## InGa₂AlO₆ in Cm, monoclinic
PBE results
remark: doubtful: it includes the strain energy of another functional's geometry
E_mix (ref. Ga₃AlO₆ and In₃AlO₆, both Cm): -9.297 meV atom⁻¹